DFT results

RS-DDH gives In_S (site 1 of 3) in HfS3 (space group P21/m) (4.17% In substitution) (remark: doubtful: the step to a band edge, which was taken from another method's bands, may not hold here) a computed gap between filled and empty levels of 0.000 eV.

N12-SX predicts that a vanadium substitutional on Sn in a sheet of Sn2TiS6 (12.5% V substitution) has a computed gap between filled and empty levels of 1.316 eV, a net spin moment of the cell of 1 μB and a largest spin moment on one atom of 0.934 μB.

DFT (r2SCAN) predicts that V_Sr^× in TaLaSr2O6 (space group P21/c) (simulation box of 40 atoms) has a computed gap between filled and empty levels of 0.871 eV.

optB88-vdW gives Sn_Sb (site 2 of 3) in SbS (space group P-3m1) (1/24 substitution) a computed gap between filled and empty levels of 0.000 eV.

hybrid DFT (HSE06) predicts that Pd_Li in ilmenite NbLiO3 (1/8 substitution) has a computed gap between filled and empty levels of 1.912 eV, a net spin moment of the cell of 1 μB and a largest spin moment on one atom of 0.854 μB.

DFT (PBEsol) predicts that MnZn2PN4 (space group Fmm2) has a computed gap between filled and empty levels of 0.092 eV.

DFT (PBEsol) gives Zn_Cu in Cu2O3 (space group Fdd2) (1/12 substitution) a computed gap between filled and empty levels of 0.000 eV.

hybrid DFT (HSE06) gives Pt_Sn in cubic SnTe (1/16 substitution) a computed gap between filled and empty levels of 0.000 eV.